Formula; Symmetry; System; Theory; Remark; Result
Au (gold); Fm-3m; vacancy-mediated beryllium diffusion, Au-site substitutional–vacancy pair, vacancy also on the Au site; RPBE on r²SCAN geometries; the same calculation in r2SCAN missed its lab check on differences between solutes; "activation energy of diffusion with equilibrium vacancies 0.31 eV; activation energy for diffusion with a frozen-in vacancy concentration 0.03 eV"
O-site F dopant in low-density a-InGaZnO4 (4.75 g/cc); -; q=+1, fluoride F with d(F–Zn) = 2.05, 2.07 Å and d(F–In) = 2.13 Å; r2SCAN; a learned potential made the glass; "harmonic frequency of the defect's highest localized mode with the host clamped 419 1/cm; Bader charge on that F atom -0.79 e"
unpassivated hexagonal La2O3(0001); -; "etch step *La + *OH + HBr(g) → *La-Br + H2O(g) (HBr turning OH into H2O; once the site has reacted with 1 HBr), cell area 1.20 nm²"; r²SCAN+rVV10; -; change in outward dipole moment per cell after the reaction step and removal of any gaseous product, relative to the surface before the step -0.26 e Å
amorphous In-Zn mixed oxide with a molar In-to-Zn ratio of 2:1; -; "O atom (neighbours In at 2.09 Å (which has 4 O), In at 2.15 Å (6 O), In at 2.16 Å (3 O); 2.3 Å from the defect) at an O vacancy (charge 0; the missing O was bonded to 2 In and 2 Zn; nearest metals In at 1.7 Å, Zn at 2.2 Å, In at 2.4 Å, Zn at 2.6 Å and Zn at 3.3 Å)"; r²SCAN with a full core hole; "such values missed their lab check; a learned potential made the glass"; "O K-edge XANES onset shift (same atom, with defect minus without) -0.56 eV; O K-edge NEXAFS centroid shift referenced to the same atom without the defect -0.08 eV"
Hf-site Al near the a-HfO2/a-Al2O3 interface; -; a-HfO2 side, 2.2 Å from interface 2, site with 6 O nearest neighbors; HSE06; "one site in one model; involves a charge at which the stack's own anions bond to each other; not converged with the cell's size; this method missed its lab check"; "(+1/-1) charge transition level above the VBM of amorphous HfO2 1.54 eV; CTL (+1/-1) depth below the a-HfO2 CBM 4.01 eV; (+1/-1) charge transition level above the VBM of amorphous Al2O3 1.29 eV; CTL (+1/-1) depth below the a-Al2O3 CBM 4.15 eV"
interstitial F in amorphous Ga-Zn oxide (Ga:Zn = 1:2); -; -; HSE06 (relaxed in HSE06); "a learned potential made the glass; not checked against measurements; a lower hop is often missed; one hop doesn't show how mobile it is"; σ(E_a) over sites, lowest single hop of F, q = -1 0.37 eV
the aqueous conversion of [Fe(C6H5O7)(OH)(H2O)2]²⁻ (octahedral, quintet, ligand bound by 1 alcohol OH and 2 carboxyl O, protonated at coordinated alcohol O) to [Fe(C6H5O7)(OH)(H2O)]²⁻ (trigonal bipyramidal, quintet, ligand bound by 1 alcohol OH and 2 carboxyl O, protonated at coordinated alcohol O); -; "balanced by liquid water; ligand, in any protonation state: citrate"; ωB97M-V/SMD//B3LYP-D4 with no outer waters; not checked against measurements; standard Gibbs free energy change at 25 °C 4.3 kJ/mol
beta-gallium(III) oxide; C2/m; defect pair of a zirconium atom occupying a gallium lattice site and a gallium monovacancy, on a 4-coordinated Ga (⟨Ga–O⟩ = 1.84 Å) and a 6-coordinated Ga (⟨Ga–O⟩ = 2.00 Å), M = 1 μB (q = -1) and 0 μB (q = -2), metastable structure at q = -1, -2; HISS + one-dimensional multiphonon theory with HSE06 coupling; "one charge is never the lowest (negative U); the host also self-traps holes; from an extrapolated curve; other routes probably dominate; such values missed their lab check badly, and real capture can be far faster"; direct NMP hole capture cross section, 300 K, charge state -2 1.5e-17 cm²
luzonite AlGa3As4; -; sodium atom occupying a gallium lattice site, alloy with an ordered atomic arrangement; HSE06; -; "most positive stable charge 0.00 e; minimum stable charge state -2 e"
zinc-assisted abstraction IrCl(CO)3* + Zn* → Ir(CO)3* + ZnCl* on Ir(111) precovered with 15.5 Zn per nm²; -; supercell area of 1.03 nm²; optB88-vdW//rev-vdW-DF2; "the same calculation in rev-vdW-DF2 missed its lab check on clean surfaces' barriers; it may split as it lands; the barrier may be too low, as DFT didn't follow the whole path; DFT didn't follow the whole path"; E_TS − E_IS, with the reactants adsorbed separately as the initial state 0.10 eV
zinc diffusing along a symmetric Σ3 (111)[1-10] tilt boundary in FCC copper; -; -; r2SCAN; this method missed its lab check; segregation energy referenced to the solute's lowest-energy site in bulk Cu (negative values favor segregation) 0.00 eV
BN; F-43m; recoiling N atom, bonded to 4 B, 184-atom cell at 0 K, kicked about 3° off [-1-1-1], 3° from pointing at a bonded neighbour, on a line that passes 0.1 Å from the B atom 1.6 Å ahead, one trajectory after a recoil of 97.2 eV; r²SCAN molecular dynamics; -; "number of boron vacancies remaining 1; number of nitrogen vacancies remaining 0.00; final N_int + N_off-site + N_antisite 3; number of same-species replacements 0.00; final PKA displacement 0.1 Å"
MoSSe bilayer on the AbA BcB-to-AbA CaC sliding path, upper layer Se-Mo-S and lower layer S-Mo-Se (bottom to top); -; under a normal load of 1 GPa, stacking sequence read from the bottom, uppercase = anion; r²SCAN+rVV10; not checked against measurements; "in-plane lattice constant held at the single-layer value 3.236 Å; magnitude of the electrostatic potential drop across a lone MoSSe layer on this lattice 0.741 V; Δ(V_vac,top − V_vac,bottom) 95.2 mV; switchable P_2D (half the absolute change in vertical dipole per area) 0.421 pC/m; E_barrier for interlayer sliding 18.86 meV per unit cell; energy barrier per unit area for interlayer sliding 2.080 meV Å⁻²"
α-beryllia; -; beryllium monovacancy, total magnetic moment 1 μB for q = -1 and 0 μB for q = -2; HISS; such values missed their lab check; "emission FWHM at 0 K for electron capture in charge state -1 0.98 eV; emission bandwidth at 0 K for hole capture by a center of charge -2 0.83 eV"
α-cristobalite SiO2(101) at a hydroxyl coverage of 4.9 nm⁻² (one OH per silanol Si); -; "reaction O-WF5* + glycol → O-WF4(OCH2CH2OH)* + HF (co-reactant's ligand exchange; following O-H* + WF6 → O-WF5* + HF; the grafted W is bonded to one O of the surface), cell area 1.63 nm²"; r²SCAN+rVV10; this method missed its lab check on barriers; "intrinsic activation energy (adsorbed state to transition state) 0.70 eV; transition state energy E_TS referenced to the non-interacting reactants -0.40 eV; activation barrier for the reverse reaction, starting from the adsorbed products 0.70 eV"
a-HfO2 surface at a coverage of 6.7 OH/nm²; -; "band of the Hf-O stretch of OH bonded to two Hf (the higher in wavenumber of 2 such; 2 modes per cell) at the reacting site after the step O-HfCl3* + H2O → O-HfCl2(OH)* + HCl (earlier: HfCl4 binds at O-H and loses Cl as HCl), 1.2 nm² surface cell"; rev-vdW-DF2; "such values missed their lab check in r2SCAN+rVV10; one small patch, and a learned potential made the glass; the product may have lower forms; less sure, as it couples to atoms that were held"; ω_harm (intensity-weighted mean) 511 1/cm